[DFT-HSE06] Fe2Co [P-3m1]: net magnetic moment μ = 2.50 Bohr magnetons per atom
[DFT-HSE06] Rb2NiBr5 [I4mm], lattice fixed to that of Cs2NiBr5: net magnetic moment μ = 0.12 Bohr magnetons per atom
[DFT-HSE06] TaV2MoSe6 [R3], P = 5 GPa (remark: doubtful): net magnetic moment μ = 0.30 Bohr magnetons per atom
[WC] VRuCuZn [F-43m]: net magnetic moment μ = 0.08 Bohr magnetons per atom
[DFT-r2SCAN] Sr2RuInO6 [Fm-3m], lattice fixed to that of Sr2RuAlO6: net magnetic moment μ = 0.30 Bohr magnetons per atom
[LDA (VWN)] LaCoAgSi2 [F222]: net magnetic moment μ = 0.20 Bohr magnetons per atom
[HISS] Mn2RuC6As6 [P-31m]: net magnetic moment μ = 0.67 Bohr magnetons per atom
[DFT-PBEsol] Mg6NbV2Pb3 [C2/m]: net magnetic moment μ = 0.38 Bohr magnetons per atom